Computed values

Calculations on 24R-SiC (+1.5% biaxial strain in the (0001) plane) with MACE-MPA-0 (machine-learned potential) yield an energy relative to the unstrained cell of 8.322 meV/atom and a mean in-plane stress, positive in tension of 8.229 GPa.
With DFT (r2SCAN), we obtain for GaAl2 (space group P-3m1) (-1.5% uniaxial strain along [0001]) (remark: doubtful) an energy relative to the unstrained cell of 1.621 meV/atom.
Calculations on lead tin titanium oxide (Pb2SnTiO6) (space group P21/c, no. 14) (+1.5% biaxial strain in the (001) plane) with PET-OMAD-S (machine-learned potential) yield an energy relative to the unstrained cell of 5.014 meV/atom and a mean in-plane stress, positive in tension of 4.113 GPa.
Calculations on ZrO2 (space group P42/nmc) (+2% uniaxial strain along [100], other dimensions held) with DFT (PBEsol) yield an energy relative to the unstrained cell of 4.579 meV/atom and a uniaxial stress, positive in tension of 7.003 GPa.
Calculations on Ta3V intermetallic (space group P2/m, no. 10) (-0.8% biaxial strain in the (001) plane) with PET-OMAD-S (machine-learned potential) yield an energy relative to the unstrained cell of 0.684 meV/atom and a mean in-plane stress, positive in tension of -0.861 GPa.
With PET-OMat-S+D3(BJ) (machine-learned potential), we obtain for ordered Hf0.6Zr0.4S2 (space group C2/m, no. 12) (-1% uniaxial strain along [010]) an energy relative to the unstrained cell of 0.870 meV/atom and a uniaxial stress, positive in tension of -1.285 GPa.
With PET-OMAD-S (machine-learned potential), we obtain for cadmium zinc selenide (Cd2ZnSe3) (space group P3m1, no. 156) (-1.5% biaxial strain in the (11-20) plane) an energy relative to the unstrained cell of 2.791 meV/atom and a mean in-plane stress, positive in tension of -1.132 GPa.
With DFT (PBE), we obtain for cubic KNbO3 (-1.2% uniaxial strain along [111]) an energy relative to the unstrained cell of 1.479 meV/atom and a uniaxial stress, positive in tension of -2.909 GPa.
Calculations on ordered Zr0.5Ti0.5O2 (space group Cmmm, no. 65) (+1.6% biaxial strain in the (100) plane, other dimensions held) with PET-OMAD-S (machine-learned potential) yield an energy relative to the unstrained cell of 9.755 meV/atom and a mean in-plane stress, positive in tension of 8.197 GPa.
Calculations on FeCoPtNi intermetallic (space group Pmmm, no. 47) (+3.6% shear strain between [001] and [010]) with PET-OMat-S (machine-learned potential) yield an energy relative to the unstrained cell of 6.437 meV/atom and a shear stress of 4.641 GPa.
With DFT (PBEsol), we obtain for Zn2SeTe (space group R3m) (+1.5% biaxial strain in the (0001) plane) an energy relative to the unstrained cell of 3.593 meV/atom and a mean in-plane stress, positive in tension of 1.612 GPa.
Calculations on a sheet of MoSe2 (-1% biaxial strain in its plane) with DFT (PBEsol) yield an energy relative to the unstrained cell of 2.902 meV/atom and a mean in-plane stress, positive in tension of -1.498 N/m.
With CHGNet 0.3.0 (machine-learned potential), we obtain for tetragonal perovskite SrRuO3 (space group I4/mcm, no. 140) (+1% uniaxial strain along [110]) an energy relative to the unstrained cell of 0.533 meV/atom and a uniaxial stress, positive in tension of 1.438 GPa.
With SevenNet-0 (machine-learned potential), we obtain for W3Ge2Si4 (space group C2/m, no. 12) (+3% shear strain between [001] and [010]) an energy relative to the unstrained cell of 1.889 meV/atom and a shear stress of 1.433 GPa.
Calculations on indium gallium phosphide (InGa5P6) (space group Cm, no. 8) (+3% biaxial strain in the (001) plane, other dimensions held) with GFN1-xTB (tight binding) yield an energy relative to the unstrained cell of 19.27 meV/atom and a mean in-plane stress, positive in tension of 4.195 GPa.
Calculations on Fe2Co3Ag3 (space group P4mm) (-1.2% uniaxial strain along [100]) with EAM (force field) yield an energy relative to the unstrained cell of 0.583 meV/atom and a uniaxial stress, positive in tension of -1.120 GPa.
With PBE+D3(BJ), we obtain for ordered In0.75Ga0.25Se0.5S0.5 (space group P3m1, no. 156) (-4.5% biaxial strain in the (0001) plane) an energy relative to the unstrained cell of 34.31 meV/atom and a mean in-plane stress, positive in tension of -4.884 GPa.
With EAM (force field), we obtain for ordered W0.2Mo0.8 (space group I4/m, no. 87) (+0.5% biaxial strain in the (100) plane) an energy relative to the unstrained cell of 1.207 meV/atom and a mean in-plane stress, positive in tension of 2.434 GPa.
Calculations on Ca2NBr (space group R-3m) (+0.75% biaxial strain in the (0001) plane) with rev-vdW-DF2 yield an energy relative to the unstrained cell of 0.997 meV/atom and a mean in-plane stress, positive in tension of 1.086 GPa.
With DFT (PBE), we obtain for rock-salt NaF (space group Fm-3m, no. 225) (+2% biaxial strain in the (111) plane, other dimensions held) an energy relative to the unstrained cell of 2.556 meV/atom and a mean in-plane stress, positive in tension of 1.998 GPa.
With DFT (PBEsol), we obtain for CuPt-type In0.5Ga0.5As (+2.4% biaxial strain in the (0001) plane) an energy relative to the unstrained cell of 10.90 meV/atom and a mean in-plane stress, positive in tension of 2.844 GPa.
With SevenNet-l3i5 (machine-learned potential), we obtain for sodium lanthanum yttrium oxide (Na2LaYO4) (space group C2/m, no. 12) (-3% uniaxial strain along [100]) an energy relative to the unstrained cell of 3.626 meV/atom and a uniaxial stress, positive in tension of -2.499 GPa.
With PET-OMAD-S (machine-learned potential), we obtain for In4Al2As5Sb (space group Cm) (-1% biaxial strain in the (100) plane) an energy relative to the unstrained cell of 1.833 meV/atom and a mean in-plane stress, positive in tension of -1.077 GPa.
Calculations on Ag3CuAl8 intermetallic (space group C222, no. 21) (-1.6% biaxial strain in the (001) plane) with PET-OMAD-S (machine-learned potential) yield an energy relative to the unstrained cell of 3.433 meV/atom and a mean in-plane stress, positive in tension of -2.164 GPa.
Calculations on ordered Ga0.75Al0.25As (space group Pmm2, no. 25) (-2% biaxial strain in the (100) plane) with PET-OMAD-S (machine-learned potential) yield an energy relative to the unstrained cell of 7.795 meV/atom and a mean in-plane stress, positive in tension of -2.778 GPa.
With SevenNet-0 (machine-learned potential), we obtain for α-Si3N4 (-1.2% biaxial strain in the (0001) plane) an energy relative to the unstrained cell of 4.427 meV/atom and a mean in-plane stress, positive in tension of -5.572 GPa.
With MACE-MPA-0 (machine-learned potential), we obtain for palladium nickel silicide (PdNi7Si8) (space group Pm, no. 6) (+1% biaxial strain in the (010) plane) an energy relative to the unstrained cell of 1.008 meV/atom and a mean in-plane stress, positive in tension of 1.309 GPa.
With SevenNet-l3i5 (machine-learned potential), we obtain for Mo2Ru3Co intermetallic (space group Cm, no. 8) (+0.8% uniaxial strain along [010]) an energy relative to the unstrained cell of 0.460 meV/atom and a uniaxial stress, positive in tension of 1.257 GPa.
Calculations on a freestanding sheet of ordered Sn0.5Ge0.5Bi2Te4 (+1.2% biaxial strain in its plane) with SevenNet-l3i5 (machine-learned potential) yield an energy relative to the unstrained cell of 1.515 meV/atom and a mean in-plane stress, positive in tension of 0.823 N/m.
With SevenNet-0 (machine-learned potential), we obtain for gold chromium gallium oxide (AuCr2GaO4) (space group C2/m, no. 12) (+1% biaxial strain in the (001) plane) (remark: not the ground state) an energy relative to the unstrained cell of 1.728 meV/atom and a mean in-plane stress, positive in tension of 2.292 GPa.
Calculations on Ba6SiGeO10 (space group I-42m) (+0.5% biaxial strain in the (110) plane) with DFT (r2SCAN) yield an energy relative to the unstrained cell of 0.245 meV/atom and a mean in-plane stress, positive in tension of 0.691 GPa.
Calculations on PbSbS2Br (space group C2/m, no. 12) (-1% uniaxial strain along [100]) with DFT (PBEsol) yield an energy relative to the unstrained cell of 0.337 meV/atom and a uniaxial stress, positive in tension of -0.389 GPa.